Calculated properties

## formation of Ta(CH3C(CH2)CH3)I4* and H* from Ta(CH3CH(CH2)CH3)I4* on the Al-terminated (110) facet of Al3Ta
rev-vdW-DF2 results
remark: this method puts whole depositions too far uphill
ΔE_rxn (species adsorbed separately): 0.74 eV

## amorphous Si3N4, reaction Si-N + HF → Si-F + H-N of one molecule with one Si-N bond, at one 1.78 Å bond picked for a low transition state, with the attacked Si bonded to 4 N, and the leaving N to 3 Si at angles of 116° and 125° to the bond
PBE0-D3(BJ) on r²SCAN+rVV10 geometries results
remark: the same calculation in r2SCAN+rVV10 missed its lab check on reaction energies; a learned potential made the glass; the attacked bond doesn't fully break
reaction energy relative to the gas-phase molecule and the pristine glass (negative = exothermic): -0.34 eV